First-principles data

| formula | symmetry | system | theory | remark | result |
|---|---|---|---|---|---|
| ScHfGa$_6$ | P4/mmm | Hf$_{\mathrm{Sc}}^{0}$ center, 32 atoms/cell | r2SCAN+SOC | doubtful | density of states within about 0.4 eV of the Fermi energy 0.316 states/eV per atom |
| Co$_2$Pt$_3$Ni$_4$ | C2/m | - | r2SCAN | - | density of states within about 0.4 eV of the Fermi energy 0.881 states/eV per atom; DOS spin polarization near E$_F$ -67.89 %; maximum spin magnetic moment on a single atom 2.123 μ_B |
| Y$_2$Ni$_3$ZnGe$_4$ | P$\bar{4}$m2 | In$_{\mathrm{Zn}}$ center, 1 of 4 replaced | r2SCAN+SOC | - | density of states within about 0.4 eV of the Fermi energy 0.372 states/eV per atom |
| LaTiO$_3$ | R$\bar{3}$c | Cl$_{\mathrm{O}}$ center, 1 of 18 replaced | r2SCAN | - | density of states within about 0.4 eV of the Fermi energy 0.536 states/eV per atom |
| Pd7Ni5 | C2/m | - | PBEsol | - | density of states within about 0.4 eV of the Fermi energy 1.466 states/eV per atom; DOS spin polarization near E$_F$ -54.17 %; maximum spin magnetic moment on a single atom 0.855 μ_B |
| In$_3$N$_2$As | Cm | V$_{\mathrm{N}}^{0}$ center (site 4 of 4), 36 atoms/cell | HSE12 | - | density of states within about 0.4 eV of the Fermi energy 0.088 states/eV per atom |
| NbCo$_3$Ni$_3$Al | Amm2 | Ni$_{\mathrm{Al}}^{0}$ center, 32 atoms/cell | vdW-DF | - | density of states within about 0.4 eV of the Fermi energy 1.055 states/eV per atom; DOS spin polarization near E$_F$ -33.63 %; total magnetization of the cell 11.53 μ_B; maximum spin magnetic moment on a single atom 0.938 μ_B |
| TiWNi$_2$Si$_2$ | P2$_1$/m | Al$_{\mathrm{Ni}}$ center (site 2 of 2), 1 of 8 replaced | optB86b-vdW | - | density of states within about 0.4 eV of the Fermi energy 0.576 states/eV per atom |
| Y$_2$BiO$_2$ | I4/mmm | Cd$_{\mathrm{Y}}$ center, with 25% cadmium | HSE06 | - | density of states within about 0.4 eV of the Fermi energy 0.167 states/eV per atom |
| Li$_3$SrNb$_4$O$_{12}$ | Im$\bar{3}$ | Sr$_{\mathrm{Li}}^{0}$ center, 40 atoms/cell | HSE06 | - | density of states within about 0.4 eV of the Fermi energy 0.156 states/eV per atom |
| Nb$_2$V$_3$Al | P6$_3$/mmc | Mn$_{\mathrm{Nb}}$ center, 1 of 12 replaced | r2SCAN | - | density of states within about 0.4 eV of the Fermi energy 1.020 states/eV per atom; DOS spin polarization near E$_F$ -1.29 %; total magnetization of the cell 1.297 μ_B; maximum spin magnetic moment on a single atom 3.646 μ_B |
| Ti$_2$O$_3$ | Immm | N$_{\mathrm{O}}$ center (site 1 of 2), 1 of 27 replaced | r2SCAN+D3(BJ) | - | density of states within about 0.4 eV of the Fermi energy 0.480 states/eV per atom |